compound; space group; system; method; result
ordered ZnS0.75Se0.25; P-4m2; P = 16 GPa; GLLB-SC; calculated smallest direct gap 3.985 eV
In1 Lu1 O2 Y1; I4mm; -; MACE-MPA-0 (machine-learned potential); "elastic constant C44 6.01 GPa; Poisson's ratio (Hill average) 0.331; longitudinal speed of sound in a polycrystal 3.461 km/s; transverse speed of sound in a polycrystal 1.740 km/s; elastic Debye temperature 212.6 K"
C1 Ga1 N1 Si1; P3m1; -; DFT (r2SCAN); energy of formation -0.54 eV per atom
Pd4 Ti1; I4/m; -; DFT (r2SCAN); "lattice constant a 6.227 Å; lattice constant c 3.845 Å; density 10.55 g/cm³; mean distance to the nearest neighbour 2.737 Å; mean distance from Ti to its 12 nearest neighbours 2.758 Å"